Computed values

formula & space group & system & method & remark & result \\
\hline
Mn$_{4}$NbTi$_{3}$ & Pmmm & - & DFT (PBEsol) & doubtful: the average over energy may be far from the value at the Fermi level itself, and can even change the other way & density of states within about 0.4 eV of the Fermi level 1.031 states/eV per atom \\
CuLa$_{2}$Si(11$\bar{2}$0) & R3m & 8.4 Å film & DFT (r2SCAN) & - & work function 2.9 eV \\